Calculated properties

We ran DFT-r2SCAN on CeFeSiN [P4/nmm] and found that its Ce 5d orbital occupancy per atom is 1.8, its mean energy of the filled cerium 5d states measured from the Fermi level is -3.48 eV, its Ce 4f orbital occupancy per atom is 1.1, its mean energy of the filled cerium 4f states measured from the Fermi level is -0.70 eV, its Fe 3d orbital occupancy per atom is 6.8 and its mean energy of the filled iron 3d states measured from the Fermi level is -2.69 eV.